Simulation summary

* α-Al2O3 (space group R-3c), Be on Al's site, charge +1, spin 1, about C1 symmetry, nucleus: Al with 6 O at 1.84 to 2.02 Å, 1.98 Å from the atom with the most spin: DD-PBE0 on HSE06 geometries (remark: the isotropic part lacks core polarization) isotropic hyperfine parameter a for ²⁷Al -12.0 MHz, ²⁷Al anisotropic hyperfine constant b (A∥ = a + 2b) -0.48 MHz
* wurtzite AlN (space group P63mc), Ga on Al's site next to a vacancy of N, charge 0, spin 1/2, about C1 symmetry, nucleus: Al with 3 N at 1.89 to 1.91 Å, 2.96 Å from the atom with the most spin: DD-PBE0 on HSE06 geometries (remark: rough, as it's sensitive to the k-mesh; the isotropic part lacks core polarization) isotropic hyperfine parameter a for ²⁷Al -27.1 MHz, ²⁷Al anisotropic hyperfine constant b (A∥ = a + 2b) 3.61 MHz